DFT results

compound & symmetry & method & nearest-neighbour O–O distance [angstrom] & shortest Ba–O distance [angstrom] \\
\hline
monoclinic Ba(O$_{2}$)$_{2}$ & C2/c, no. 15 & r²SCAN & 1.28 & 2.75 \\